DFT results

With HSE06 on r²SCAN geometries, we obtain for an In atom (neighbours O at 2.01, 2.02, 2.16 and 2.63 Å; nearest metal Ga at 2.81 Å; 2.08 Å from the defect) at an O vacancy (charge +1; the missing O was bonded to 2 In and 1 Ga; nearest metals Ga at 1.8 Å, In at 2.1 Å, Zn at 3.3 Å, In at 3.5 Å and In at 3.7 Å) in a-InGaZnO$_{4}$ at a low density of 4.75 g/cm³ (remark: not checked against measurements; a learned potential made the glass; this method's Ga and In couplings were 30 to 70% too small in two measured radicals; the isotropic part lacks core polarization; this form is never the stable one in HSE06) an isotropic ¹¹⁵In hyperfine coupling of 1424 MHz, a principal ¹¹⁵In hyperfine value (smallest in size) of 1348 MHz, a principal ¹¹⁵In hyperfine value (middle in size) of 1350 MHz and a principal ¹¹⁵In hyperfine value (largest in size) of 1573 MHz.

With optB88-vdW on rev-vdW-DF2 geometries, we obtain for an ordered monolayer of the sulfonic acid C12H26O3S (R-SO3H → RSO3* + H*, R = dodecyl, H* on a surface anion) on bare (101) surface of anatase TiO$_{2}$ (surface density 3.45 molecules per nm², 2 in each cell) (remark: this kind of calculation missed its lab check; such changes were mostly too negative) a change in work function on coating (the step in the vacuum level, with no band bending) of -0.55 eV.

With LAK + Boltzmann transport with a constant relaxation time, we obtain for TlNa (space group P6$_{3}$/mmc) (r2SCAN-relaxed structure) (remark: the same calculation in r2SCAN missed its lab check on Hall coefficients for a constant mean free path; so anisotropic that a polycrystal's value can lie far from the mean) an ordinary weak-field Hall coefficient at 295 K (negative if electron-like) (field along a) of -78.4 ×10⁻¹⁰ m³/C, an ordinary weak-field Hall coefficient at 295 K (negative if electron-like) (field along c) of -20.9 ×10⁻¹⁰ m³/C and an ordinary weak-field Hall coefficient at 295 K (negative if electron-like) (averaged over directions) of -59.2 ×10⁻¹⁰ m³/C.

With PBEsol on r²SCAN geometries, we obtain for a primary knock-on germanium atom in SiGe (space group F$\bar{4}$3m) (E$_{PKA}$ = 11.9 eV, single run, coordination 4 Si, 144-atom box, 0 K, recoil angle ≈3° to [$\bar{1}$$\bar{1}$$\bar{1}$] and 3° to a PKA-to-neighbor bond vector, impact parameter b = 0.1 Å for Si 2.4 Å ahead) (remark: not checked against measurements) a potential energy over the perfect crystal's (at the trajectory's highest frame) of 8.06 eV.

With transition-state theory on r²SCAN+rVV10, we obtain for the reaction BH3(g) → BH2* + H* (dissociative adsorption; BH2 goes to the C atom and H to the Si atom) at an atom of a step's edge and a top atom bonded to it (bare Si and bare C) on otherwise hydrogen-terminated 4H-SiC(000$\bar{1}$) surface with steps one bilayer high (2.62 nm² slab cell) (remark: this method missed its lab check on barriers) a log10 of the rate constant of crossing the barrier in s⁻¹ (from the adsorbed state, 1100 °C) of 12.3, a log10 of the rate constant of crossing the barrier in s⁻¹ (from the adsorbed state, 1350 °C) of 12.3 and a log10 of the rate constant of crossing the barrier in s⁻¹ (from the adsorbed state, 1600 °C) of 12.3.

With r²SCAN, we obtain for an O atom (bonded to 3 In at 2.06 to 2.11 Å) in amorphous oxide with a metal composition of In:Ga:Zn = 2:1:1 (undefected host, quenched structure no. 7) (remark: such values missed their lab check; a learned potential made the glass) a quadrupole coupling C_Q of ¹⁷O of 5.60 MHz and a field-gradient asymmetry η of 0.40.

Calculations on the gas-phase reaction Si(CH3)3(N(C(CH3)(NCH3))(CH3)) → HMe-amd + Si(CH2)(CH3)2 (HMe-amd: N,N'-dimethylacetamidine) with RPBE//PBE0-D3(BJ) (remark: not checked against measurements) yield a reaction enthalpy at 298 K of 198.4 kJ/mol.

With r²SCAN+rVV10, we obtain for the reaction O-H* + SiMe3(NMe2) → O-SiMe3* + HNMe2 (SiMe3(NMe2) = (dimethylamino)trimethylsilane) on dimerized Si(100)-(2×1) slab bearing one OH per dimer along one side of the row and one H per dimer along the other (lateral cell area: 1.18 nm²) a length of the new Si-O bond in the product of 1.66 Å.

With PBEsol ΔSCF on r²SCAN geometries, we obtain for a W atom (bonded to 14 W at 2.70 to 3.25 Å; 3.1 Å into the electrode from the electrode's outer plane that the polarization points away from) in a stack of metal–insulator–metal stack of o-Hf$_{0.5}$Zr$_{0.5}$O$_{2}$ with W(001) as both electrodes (remark: atoms' shifts narrowly missed their lab check; one small model of the interface) a core-level W 4f7/2 binding energy (from the Fermi level, calibrated to one measured line) of 31.05 eV, a core-level W 4f binding-energy shift (relative to the mean line inside the electrode) of 0.01 eV, an initial-state part of the W 4f shift (relative to the mean line inside the electrode) of 0.01 eV and a final-state (screening) part of the W 4f shift (relative to the mean line inside the electrode) of 0.00 eV.

With scalar-relativistic MP2, we obtain for an isolated pair of neutral Os and Au atoms (lowest electronic state found, spin-unrestricted) (remark: unlike r2SCAN's) a net number of unpaired spins (1.3 Å apart) of 3 and a net number of unpaired spins (1.5 Å apart) of 1.

With r²SCAN, we obtain for a suspended (112)-oriented film, 0.43 nm in thickness, of TaP (space group I4$_{1}$md) (4 at. layers, dissimilar faces, top Ta-term., T = 300 K, I ∥ [1$\bar{1}$0], atomic-sphere-projected) (remark: gapped, so only thermal carriers conduct and the value is very unsure) a share of the ballistic conductance (layer 1 from the top, Ta) of 43.6 %, a share of the ballistic conductance (layer 2 from the top, P) of 4.0 %, a share of the ballistic conductance (layer 3 from the top, Ta) of 43.8 % and a share of the ballistic conductance (layer 4 from the top, P) of 8.6 %.

Calculations on an O atom (neighbours Ga at 1.87 Å (which has 4 O), Ga at 1.88 Å (4 O), Ga at 1.99 Å (4 O); 2.62 Å from the defect) at an O vacancy (charge +1; the missing O was bonded to 1 Ga and 2 Zn; nearest metals Ga at 1.8 Å, Zn at 2.1 Å, Zn at 2.3 Å, Zn at 3.2 Å and Ga at 3.4 Å) in amorphous Ga-Zn oxide (Ga:Zn = 1:2) with HSE06 on r²SCAN geometries (remark: a learned potential made the glass; it may ionize in a larger cell; this form is never the stable one in HSE06) yield a net s spin on the atom (in its PAW sphere) of 0.014 electrons and a net p spin on the atom (in its PAW sphere) of 0.048 electrons.

With RPBE, we obtain for an adsorbed La atom on Si-terminated LaSi$_{2}$(001) (ThSi$_{2}$ type) (most stable termination, unreconstructed) (remark: not checked against measurements; this ideal face wouldn't be stable in equilibrium) an effective formation energy (against the bulk, stoichiometric crystal at 300 °C) of 1.91 eV.

Calculations on an O atom (bonded to 2 In and 2 Zn; to 2 In and 1 Zn without the defect; 2.79 Å from the defect) at interstitial H (charge -1; as H on metal; nearest metals Zn at 1.7 Å, In at 1.9 Å, Zn at 2.3 Å, In at 2.7 Å and In at 3.3 Å) in amorphous oxide with a metal composition of In:Ga:Zn = 3:1:1 with HSE06 on r²SCAN geometries (remark: such values missed their lab check; a learned potential made the glass; usually not the lowest form at this charge; includes a lasting rearrangement of the glass) yield a quadrupole coupling C_Q of ¹⁷O of 3.03 MHz.

Calculations on SiH$_{4}$ on the InP(100) 2×2 reconstruction, P-dimer terminated, one H per dimer (not dissociated, surface concentration 0.72E14 cm-2) with rev-vdW-DF2//r²SCAN+rVV10 (remark: not checked against measurements) yield an adsorption energy (negative if bound) of -0.26 eV.

With PBEsol, we obtain for a monolayer of SnSe isostructural with SnS (initially polar structure relaxed at +4% zigzag strain and fixed armchair cell length) (remark: not checked against measurements; the polar form is unstable; another form is lower than the polar one) a lattice constant along the armchair axis of 4.236 Å, a lattice constant along the zigzag axis of 4.407 Å, a thickness between its outer atomic planes of 2.68 Å, a polar displacement of the metals along the armchair axis of 0.133 Å, an in-plane 2D polarization of 112 pC/m and an effective charge of a metal atom over its polar displacement of 4.9 e.

With RPBE, we obtain for migration of the Mo$_{\mathrm{Ta}}$–V$_{\mathrm{Ta}}$ pair in body-centered cubic Ta (path: the lowest for long-range travel) a migration barrier of 1.23 eV.

Calculations on the gas-phase dissociative electron attachment e⁻ + Cu(NEtMe) → Cu⁻ + NEtMe with B2GP-PLYP-D3(BJ)//ωB97X-D3(BJ) (remark: not checked against measurements) yield a thermochemical threshold energy at 0 K of 0.89 eV.

With B2GP-PLYP-D3(BJ)//ωB97X-D3(BJ), we obtain for the gas-phase ion-pair formation e⁻ + GeMe3Br → GeMe2Br⁺ + CH3⁻ + e⁻ (remark: not checked against measurements) a thermochemical threshold energy at 0 K of 10.22 eV.

With r²SCAN+rVV10, we obtain for a free-standing (100) film of 6 cation layers cut from monoclinic (P21/c) ZrO2 (with 1 × (3 O replaced by 2 N) on each face per 28 Å² cell) (remark: not checked against measurements) a mean cation Bader charge in cation layer 1 (counted from the surface, mean of both faces) of 2.39 e, a mean cation Bader charge in cation layer 2 (counted from the surface, mean of both faces) of 2.59 e and a mean cation Bader charge in cation layer 3 (counted from the surface, mean of both faces) of 2.67 e.

With LAK on r²SCAN geometries, we obtain for a Zn atom (bonded to 4 O at 1.92 to 2.14 Å) in amorphous oxide with a metal composition of In:Ga:Zn = 4:1:1 (undefected host, quenched structure no. 2) (remark: such values missed their lab check; a learned potential made the glass; the sign means little, as η is near 1) a quadrupole coupling C_Q of ⁶⁷Zn of 34.7 MHz.

With transition-state theory on HSE06-D3(BJ)//r²SCAN+rVV10, we obtain for the reaction MoO2Br* + H2 → MoHO2* + HBr on amorphous SiO2 with 4.1 OH per nm², carrying the product of O-H* + MoO2Br2 → O-MoO2Br* + HBr (1.45 nm² cell, gas at 10 Pa) (remark: not checked against measurements; no saddle was found; one patch of a glass that a learned potential made; the reference surface relaxed to a lower form; the slab has a lower form) a log10 of the net rate per site in s⁻¹, ignoring competing reactions (150 °C) of -10.2, a log10 of the net rate per site in s⁻¹, ignoring competing reactions (250 °C) of -7.4, a log10 of the net rate per site in s⁻¹, ignoring competing reactions (350 °C) of -5.5 and a log10 of the net rate per site in s⁻¹, ignoring competing reactions (450 °C) of -4.2.

Calculations on the reaction W(CO)6 → W(CO)5* + CO at a full inhibitor layer of aniline (bound by aniline + OH* → C6H6N* + H2O; 4.5 per nm²) on amorphous Al2O3 with 7.2 OH per nm² (1.11 nm² cell) with rev-vdW-DF2//r²SCAN+rVV10 (remark: not checked against measurements; from a constrained structure, not a true saddle; one patch of a glass that a learned potential made; the slab has a lower form) yield a transition-state energy (relative to the separated reactants) of 7.10 eV, an activation barrier (from the adsorbed state) of 7.41 eV and a shift of the transition-state energy by the inhibitor (inhibited less uninhibited surface, each at its best site) of 6.42 eV.

Calculations on monoclinic (P21/c) HfO2 with Ce on 6.25% of the cation sites, with the dopants filling adjacent cation planes in turn, normal to the polar phase's c axis (stress-free, Hf30Ce2O64 cell) with LDA (remark: not checked against measurements) yield a mean optical permittivity of 5.14.

With r²SCAN+rVV10, we obtain for Si-doped m-HfO$_{2}$ (P21/c), 6.25 cat% Si (fully relaxed, single Hf$_{30}$Si$_{2}$O$_{64}$ SQS) an effective coordination number of Si of 4.4, a mean bond length of Si of 1.724 Å, an effective coordination number of Hf of 6.5, a mean bond length of Hf of 2.115 Å, an effective coordination number of O of 3.1 and a mean bond length of O of 2.072 Å.

Calculations on the etch step CH3Cl(g) → CH3 (on 1 Ni) + Cl (on 1 Ni) (CH3Cl breaking its C-Cl bond) on unpassivated NiO(100) surface (lateral cell area of 1.38 nm²) with r²SCAN+rVV10 (remark: a structure isn't fully relaxed; its electronic state is in doubt; no Hubbard U) yield a Bader charge of the reacting Ni atom at the transition state of 1.27 e, a Bader charge of the reacting O atom at the transition state of -1.15 e, a Bader charge of the reacting C atom at the transition state of -0.08 e and a Bader charge of the reacting Cl atom at the transition state of -0.61 e.

With HSE06 on r²SCAN+rVV10 geometries, we obtain for (Y, Al) co-substituted perovskite CaTiO$_{3}$ (4 Y on Ca sites and 4 Al on Ti sites per 8 formula units) (single SQS, relaxed to zero stress) (remark: not checked against measurements; the perovskite cell's tilts and polarity may come from its cation order) an energy relative to 0.5 perovskite CaTiO3 + 0.5 perovskite YAlO3 of 71.0 meV per formula unit.

With RPBE ΔSCF on r²SCAN+rVV10 geometries, we obtain for a Cl atom (bonded to Hf) of intact adsorbed HfCl4 on bare Rh(111) (coverage 1.01 per nm²) (remark: not checked against measurements) a core-level Cl 2p3/2 binding-energy shift (relative to Cl bonded to Hf in gaseous HfCl4, after adding the adsorbate-free surface's work function) of -2.88 eV.

Calculations on the gas-phase dissociative electron attachment e⁻ + GeMe3(vinyl) → GeMe2(vinyl) + CH3⁻ with PBE0-D3(BJ)//ωB97X-D3(BJ) (remark: not checked against measurements) yield a thermochemical threshold energy at 0 K of 3.34 eV.

With rev-vdW-DF2, we obtain for atomic H adsorbed on Ru(0001) precovered with 10.1 H per nm² (1.59 nm² cell) (remark: the search may have missed a lower arrangement of the layer) a shortest bond from adsorbate H to surface Ru of 1.86 Å.

With B2GP-PLYP-D3(BJ)//ωB97X-D3(BJ), we obtain for the gas-phase dissociative ionization e⁻ + SnMe3(SMe) → SnMe3 + SMe⁺ + 2 e⁻ (remark: not checked against measurements) a thermochemical threshold energy at 0 K of 12.23 eV.

Calculations on ZnO (wurtzite), Ca content 8.33% of cation sites ((0001) layer biaxially strained by +2%, one Zn$_{44}$Ca$_{4}$O$_{48}$ quasirandom cell, no configurational averaging) with PBEsol (remark: not checked against measurements) yield an electromechanical coupling kt² of 16.7 %.